First-principles data

[evGW0] SnTl2S3 [C2/m, no. 12], on the r2SCAN+rVV10 structure: theoretical band-gap energy = 1.97 eV; vs experiment: band gap = 1.44 eV (indirect)
[HSE06] cristobalite-type boron orthophosphate [I-4, no. 82]: theoretical band-gap energy = 9.50 eV